formula & space group & system & method & remark & result \\
\hline
trigonal barium silicide & P-3m1 & P = 1 GPa & HSE03 & - & N(E) within ~0.2 eV of E$_F$ 0.225 states/eV per atom; mean Fermi speed 6.193 10⁵ m/s \\
AuTi$_2$Hf & P4/mmm & in the HfZr$_2$Au lattice & r2SCAN & - & N(E) within ~0.2 eV of E$_F$ 1.090 states/eV per atom; mean Fermi speed 2.022 10⁵ m/s \\
ordered TlGaSe$_{1.5}$Te$_{0.5}$ & R3m & - & rVV10 & without LO-TO splitting & ω$_{max}$(Γ) 259 cm-1 \\
ordered BeGeP$_{1.5}$Sb$_{0.5}$ & C2 & - & PBEsol & - & Debye characteristic temperature from elastic data 455.7 K \\
Ir$_9$Fe$_2$Cr & P-3m1 & - & PBEsol+SOC & - & N(E) within ~0.4 eV of E$_F$ 1.099 states/eV per atom; maximum atom-resolved spin moment 2.601 Bohr magnetons; largest absolute orbital contribution to an atom's magnetic moment 0.114 Bohr magnetons \\
ordered GaP$_{0.6}$Sb$_{0.4}$ & R3m & - & mBEEF & - & volume 23.8 Å³ per atom \\
TaVSi & Imma & - & MACE-MPA-0 (machine-learned potential) & - & volume 14.6 Å³ per atom \\
SnRh$_2$Ba & R-3m & under uniaxial strain of +1.5% in the [0001] direction & HSE06 & - & wavenumber of the lowest-lying optical phonon at the Brillouin zone centre (negative if imaginary) 55.53 cm-1 \\
Pd4AuIn & C2/m & at 6 GPa & r2SCAN & - & wavenumber of the lowest-lying optical phonon at the Brillouin zone centre (negative if imaginary) 101.9 cm-1 \\
NiAg$_2$W & P4/mmm & - & PBEsol & - & formation energy from the elements 0.75 eV per atom \\
In3GaP3As & Cm & -2.4% biaxial strain in the (001) plane & r2SCAN & - & wavenumber of the lowest-lying optical phonon at the Brillouin zone centre (negative if imaginary) 46.21 cm-1 \\
Zn$_2$AgLa & R-3m & - & HSE06 & doubtful: it includes the strain energy of another functional's geometry & formation energy from the elements -0.25 eV per atom \\
vacancy-ordered double perovskite rubidium hexabromotitanate(IV) & - & - & B3PW91 & - & calculated bandgap 2.99 eV \\
ordered Co$_3$Si$_{0.5}$Ge$_{0.5}$ & Fm-3m & - & HSE12s & - & N(E) within ~0.4 eV of E$_F$ 0.242 states/eV per atom; spin polarization around the Fermi energy 13.34 %; maximum atom-resolved spin moment 1.791 Bohr magnetons; alloy formation enthalpy from the Pm-3m parent compounds Co$_3$Ge and Co$_3$Si 7.475 meV/atom \\
BaCdLa2O5 & Immm & - & PBEsol & - & reciprocal of the direction-averaged inverse hole effective mass 1.024 m_0 \\
CrCu3 & Pm-3m & - & PBEsol & - & bulk elastic modulus 149 GPa \\
strontium hexafluoroplumbate(IV) & Fm-3m & - & PBEsol & - & static dielectric constant κ 5.2 \\
CdCaK$_2$Sb$_2$ & P-4m2 & under uniaxial strain of +2.4% in the [100] direction & AM05 & - & strain energy E$_s$ 2.335 meV/atom; uniaxial normal stress (compression negative) 0.932 GPa \\
ordered In$_{0.2}$Ga$_{0.4}$Al$_{0.4}$Sb & Cm & - & PBEsol & - & effective mass of electrons 0.03 m_0 \\
Ga$_2$InP$_3$ & I-4m2 & P = 8 GPa & r2SCAN & - & wavenumber of the lowest-lying optical phonon at the Brillouin zone centre (negative if imaginary) 68.67 cm-1; direction-averaged lattice contribution to the thermal conductivity at 300 K 49.19 W m-1 K-1; in-plane (⊥ c) lattice thermal conductivity at 300 K 56.32 W m-1 K-1; lattice thermal conductivity (κ$_{xx}$ + κ$_{yy}$ + κ$_{zz}$)/3 at 300 K with one isotope per element 51.55 W m-1 K-1 \\
In$_3$BiSe$_6$ & Pm & - & r²SCAN+D3(BJ)+SOC & - & formation energy from the elements -0.59 eV per atom \\
Li2InAlSeS3 & Cm & - & HSE06 & - & formation energy from the elements -1.21 eV per atom \\
OsK$_2$O$_2$Br$_2$Cl$_2$ & Fmmm & - & MACE-MPA-0+D3(BJ) (machine-learned potential) & doubtful: the cell and its end members may not have kept one structure & alloy formation enthalpy from the I4/mmm parent compounds K$_2$OsO$_2$Cl$_4$ and K$_2$OsO$_2$Br$_4$ -2.084 meV/atom \\
AuCsSe$_2$O$_8$ & P-1 & - & PBEsol & - & wavenumber of the lowest-lying optical phonon at the Brillouin zone centre (negative if imaginary) 42.80 cm-1; ε$_∞$ (isotropic average) 3.285; static refractive index n(0) averaged over directions 1.813 \\